Calculations on CaRu$_{2}$Sb$_{2}$ (I4/mmm, #139) with HSE06 yield an atomic volume of 21 A^3/atom.

With GW (G0W0 from PBEsol), we obtain for HgSn (Pm$\bar{3}$m, #221) a theoretical band-gap energy of 0.0 eV. Experimentally, HgSn (phase not stated) has a band gap of 0 eV (a metal, no gap).

With vdW-DF-cx, we obtain for WMo6 (R-3m) a theoretical band-gap energy of 0.0 eV.

With SOGGA11, we obtain for Cd$_{2}$SrS$_{3}$ (Immm, #71) an electron effective mass m* of 0.16 m_e.

Calculations on LuZn$_{3}$InO$_{6}$ (R3m, #160) with r2SCAN yield an electron effective mass m* of 0.23 m_e.

Calculations on TiW$_{5}$Al$_{2}$C$_{4}$ (P3m1, #156) with PET-OMAD-S (machine-learned potential) (remark: without LO-TO splitting) yield a highest Γ-point phonon frequency of 704 1/cm.

With optB88-vdW, we obtain for CaAgGeSi2 (I4mm) a density of states within about 0.2 eV of the Fermi energy of 0.241 states/eV per atom.

Calculations on Y$_{3}$ScGe$_{4}$ (Cm, #8) with AM05 yield an atomic volume of 21 A^3/atom.

Calculations on Li$_{6}$TePo$_{2}$ (Immm, #71) with optB88-vdW yield an E$_{f}$ of -1.0 eV per atom.

Calculations on Ta3ZrVN5 (P3m1) (on the lattice of Ta3NbVN5) with PBEsol+DMFT yield a theoretical band-gap energy of 0.0 eV.

With r2SCAN, we obtain for Ba2LaRuO6 (R-3) (+1.5% biaxial strain in the (0001) plane, other dimensions held) (remark: not the ground state) a lowest optical phonon frequency at Γ (imaginary shown as negative) of 56.38 1/cm.

With Stillinger-Weber (force field), we obtain for Cd$_{3}$ZnSeTe$_{3}$ (R3m, #160) (-2.25% biaxial strain in the (10-10) plane, other dimensions held) an E$_{strain}$ of 11.55 meV atom⁻¹ and a ⟨σ$_{∥}$⟩ (tension positive) of -2.753 GPa.

With r2SCAN, we obtain for Hf$_{3}$CN$_{2}$ (Immm, #71) (on the lattice of Hf3BN2) a lowest optical phonon frequency at Γ (imaginary shown as negative) of 122.6 1/cm.

Calculations on ordered Cd$_{0.75}$Zn$_{0.25}$Se (P$\bar{4}$3m, #215) with rev-vdW-DF2 yield an atomic volume of 28 A^3/atom.

With PBEsol, we obtain for Au2InGaS4 (I-4) an atomic volume of 22 A^3/atom.

Calculations on Hf$_{2}$ZnGa (P4/mmm, #123) with SCAN (remark: doubtful: it includes the strain energy of another functional's geometry) yield an E$_{f}$ of -0.4 eV per atom.

With rSCAN, we obtain for VAl (Cmcm, #63) (remark: doubtful: it includes the strain energy of another functional's geometry) an E$_{f}$ of -0.2 eV per atom.

With mBJ, we obtain for MgCdZn$_{2}$Te$_{4}$ (P$\bar{4}$m2, #115) a theoretical smallest direct gap of 2.284 eV.

With OFR2, we obtain for MnP-type iridium monosilicide a theoretical band-gap energy of 0.0 eV.

Calculations on SnSi$_{6}$C (Pm, #6) (-0.75% biaxial strain in the (100) plane) with PET-OMat-S (machine-learned potential) yield an atomic volume of 19 A^3/atom.

With r2SCAN, we obtain for SrCaNb$_{2}$B$_{8}$ (Immm, #71) an atomic volume of 11 A^3/atom.

Calculations on Mg$_{2}$Sc$_{2}$MoWO$_{8}$ (C2/m, #12) (-1.5% uniaxial strain along [010]) with HSE06 (remark: not the ground state) yield a theoretical smallest direct gap of 2.007 eV, a maximum local spin moment of 1.726 Bohr magnetons, an E$_{strain}$ of 1.837 meV atom⁻¹ and an applied uniaxial stress (σ > 0 for tension) of -3.390 GPa.

With N12-SX, we obtain for Ru$_{2}$AlSi (Fm$\bar{3}$m, #225) a density of states within about 0.2 eV of the Fermi energy of 0.251 states/eV per atom and a mean Fermi velocity ⟨v$_{F}$⟩ of 9.611 10⁵ m/s.

Calculations on CdIn$_{2}$SiO$_{6}$ (R$\bar{3}$, #148) with PET-MAD-S 1.6 (machine-learned potential) yield an atomic volume of 11 A^3/atom.

With GW (G0W0 from r2SCAN), we obtain for MgBeSe$_{2}$ (P$\bar{4}$m2, #115) a theoretical band-gap energy of 4.3 eV.

Calculations on B1 aluminum nitride with B1WC yield a theoretical band-gap energy of 6.0 eV. Experiment gives AlN (2H, P63mc) a band gap of 6.2 eV (direct).

With HSEsol+SOC, we obtain for Au3In2Sn (R32) a theoretical band-gap energy of 0.0 eV.

Calculations on RbK2LaBr6 (R3) (-0.5% biaxial strain in the (0001) plane) with PBEsol yield a lowest optical phonon frequency at Γ (imaginary shown as negative) of 33.53 1/cm, a mean electronic dielectric constant ε$_{∞}$ of 2.732, a long-wavelength refractive index n$_{∞}$ averaged over polarisation directions of 1.653 and a birefringence (n$_{e}$ − n$_{o}$) of -0.001.

With r2SCAN, we obtain for CsYIn$_{2}$I$_{4}$Br$_{2}$ (P1, #1) (+1% uniaxial strain along [001]) (remark: doubtful: this method may have relaxed the cell to another structure than the given one) a mean electronic dielectric constant ε$_{∞}$ of 3.850.

Calculations on BaTl2 (Imma) with MN15-L yield a density of states within about 0.2 eV of the Fermi energy of 0.349 states/eV per atom.

Calculations on Sc8SiC5 (I-4) with PET-OMat-S (machine-learned potential) yield a transverse acoustic velocity v$_{T}$ in polycrystalline form of 4.203 km/s and an elastic Debye temperature θ$_{D}$ of 553.9 K.

With HSE06, we obtain for Hf$_{3}$O (R$\bar{3}$c, #167) a theoretical band-gap energy of 0.0 eV.